- orthorhombic BaPt5In2 [Pnnm, no. 58]: r2SCAN density 13.71 g/cm³, energy above competing phases 15 meV/atom, cohesive energy 5.08 eV/atom, states at Fermi level 0.42 per eV per atom
- rhombohedral MgSc2HfSe6 [R3, no. 146], nonmagnetic calculation: r2SCAN+rVV10 density 5.29 g/cm³, cohesive energy 5.05 eV/atom
- CoMnGaCrN4 [P3m1]: r2SCAN density 6.20 g/cm³, energy above competing phases 96 meV/atom, cohesive energy 4.61 eV/atom, states at Fermi level 0.30 per eV per atom
- orthorhombic Ti3Nb2Sb [Pmm2, no. 25]: r2SCAN density 6.92 g/cm³, energy above competing phases 15 meV/atom, cohesive energy 5.19 eV/atom, states at Fermi level 0.89 per eV per atom
- rhombohedral Al2S3 [R-3c, no. 167]: r2SCAN density 2.89 g/cm³, energy above competing phases 38 meV/atom, cohesive energy 4.42 eV/atom [experiment: density = 2.36 g/cm³ (γ); Al2S3 (P61): cohesive energy = 4.59 eV per atom (heats of formation)]
- monoclinic ZrSnS4 [P2/c, no. 13]: r2SCAN+rVV10 density 4.02 g/cm³, cohesive energy 4.72 eV/atom
- Ta2RuAu [P4/mmm]: r2SCAN density 16.85 g/cm³, energy above competing phases 96 meV/atom, cohesive energy 6.60 eV/atom, states at Fermi level 0.59 per eV per atom
- monoclinic CaAgCuCl4 [C2/m, no. 12]: r2SCAN density 3.51 g/cm³, energy above competing phases 31 meV/atom, cohesive energy 3.51 eV/atom
- LaYMgO4 [Cmcm]: r2SCAN density 5.82 g/cm³, cohesive energy 6.44 eV/atom
- rhombohedral SrC3 [R-3m, no. 166]: r2SCAN+rVV10 density 2.92 g/cm³, energy above competing phases 69 meV/atom, cohesive energy 6.34 eV/atom, states at Fermi level 0.32 per eV per atom
- CoAlB3O7(OH) [P21/m]: r2SCAN density 4.16 g/cm³, energy above competing phases 89 meV/atom, cohesive energy 5.95 eV/atom
- monoclinic Pd2HfO5 [Pm, no. 6]: r2SCAN density 8.26 g/cm³, energy above competing phases 61 meV/atom, cohesive energy 5.28 eV/atom, states at Fermi level 0.11 per eV per atom
- orthorhombic Zr5TiN2 [Pmn21, no. 31]: r2SCAN density 6.38 g/cm³, energy above competing phases 24 meV/atom, cohesive energy 6.37 eV/atom, states at Fermi level 0.50 per eV per atom
- triclinic FePdSbO5 [P-1, no. 2]: r2SCAN+U+rVV10 density 6.69 g/cm³, energy above competing phases 60 meV/atom
- orthorhombic CdFeO3 [Pnma, no. 62]: r2SCAN density 6.88 g/cm³, energy above competing phases 16 meV/atom, cohesive energy 4.20 eV/atom, states at Fermi level 0.08 per eV per atom
- orthorhombic SrGeO2 [Cmcm, no. 63]: r2SCAN density 3.74 g/cm³, energy above competing phases 258 meV/atom, cohesive energy 4.98 eV/atom
- cubic BiPO4 [P213, no. 198]: r2SCAN density 6.38 g/cm³, energy above competing phases 22 meV/atom, cohesive energy 4.90 eV/atom [experiment: BiPO4 (P21/m): density = 6.323 g/cm³]
- Cu5GaO3S [Pca21]: r2SCAN+rVV10 density 5.70 g/cm³, energy above competing phases 121 meV/atom, cohesive energy 4.27 eV/atom, states at Fermi level 0.04 per eV per atom
- monoclinic Sn4Si [C2/c, no. 15]: r2SCAN density 5.22 g/cm³, energy above competing phases 77 meV/atom, cohesive energy 3.47 eV/atom, states at Fermi level 0.07 per eV per atom
- orthorhombic GaGeF7 [C2221, no. 20]: r2SCAN+rVV10 density 4.60 g/cm³, energy above competing phases 7 meV/atom, cohesive energy 4.21 eV/atom
- rhombohedral Cu2FeRh3O7 [R3m, no. 160]: r2SCAN+U density 6.70 g/cm³, energy above competing phases 29 meV/atom
- monoclinic AlRuO3 [Pc, no. 7]: r2SCAN density 6.08 g/cm³, energy above competing phases 78 meV/atom, cohesive energy 5.80 eV/atom, states at Fermi level 0.21 per eV per atom
- MnSb3 [Im-3]: r2SCAN density 6.26 g/cm³, energy above competing phases 55 meV/atom, cohesive energy 2.78 eV/atom, states at Fermi level 0.36 per eV per atom
- trigonal AlSn2Bi [P-3, no. 147]: r2SCAN+rVV10 density 6.38 g/cm³, energy above competing phases 41 meV/atom, cohesive energy 3.26 eV/atom, states at Fermi level 0.17 per eV per atom
- SiNH [Pmn21], no spin: r2SCAN+rVV10 density 2.19 g/cm³, cohesive energy 4.74 eV/atom
- hexagonal ZrOs3B2 [P6/mmm, no. 191]: r2SCAN density 14.71 g/cm³, energy above competing phases 163 meV/atom, cohesive energy 7.39 eV/atom, states at Fermi level 0.71 per eV per atom
- orthorhombic BaNi2HfO6 [Pmma, no. 51]: r2SCAN+U density 7.24 g/cm³, energy above competing phases 88 meV/atom, states at Fermi level 0.19 per eV per atom
- AlTe2I [I212121]: r2SCAN density 4.21 g/cm³, energy above competing phases 152 meV/atom, cohesive energy 2.70 eV/atom
- hexagonal CoFeIn2AlO7 [P63mc, no. 186]: r2SCAN+U density 5.82 g/cm³, energy above competing phases 39 meV/atom
- orthorhombic Ta5C3 [Pbca, no. 61]: r2SCAN density 14.85 g/cm³, energy above competing phases 35 meV/atom, cohesive energy 8.50 eV/atom, states at Fermi level 0.32 per eV per atom
- Mg3N2 [R-3c], no spin: r2SCAN density 2.80 g/cm³, cohesive energy 3.81 eV/atom [experiment: Mg3N2 (Ia-3): density = 2.712 g/cm³ (298 K), cohesive energy = 3.8124 eV per atom (0 K)]
- tetragonal Ca3Zr4As3 [P4/nmm, no. 129]: r2SCAN density 5.04 g/cm³, energy above competing phases 81 meV/atom, cohesive energy 4.71 eV/atom, states at Fermi level 0.38 per eV per atom